DFT results

- CuIrS2 [C2/m], (100) surface, 17.5 Å film: PET-OMAD-S (machine-learned potential) surface energy σ 0.95 J m-2
- Mo1 Rh4 [I4/m], (110) face, slab thickness = 8.5 Å: optB86b-vdW WF 4.74 eV
- CaCoC2O6 [R-3]: r2SCAN+rVV10 largest atomic spin magnetic moment 2.664 μB
- Cl5 Cs2 Hf1 I1 [I4mm]: vdW-DF-cx calculated bandgap energy 2.89 eV